Q: What does BEEF-vdW give for ScZrC4 (P6/mmm, No. 191)?
A: The density of states within about 0.2 eV of the Fermi energy is 0.274 states/eV per atom.

Task: estimate the r²SCAN+rVV10 result for Ti2Sr2Sb2OF2 (I4/mmm, No. 139).
Answer: density of states within about 0.2 eV of the Fermi energy 0.387 states/eV per atom

Q: What does HSE give for AlHfTi6 (P-6m2, No. 187)?
A: The density of states within about 0.2 eV of the Fermi energy is 0.507 states/eV per atom.

Q: What does DFT-LDA give for Ba2IrPtSe6 (Fm-3m) (at 6 GPa)?
A: The density of states within about 0.2 eV of the Fermi energy is 1.018 states/eV per atom.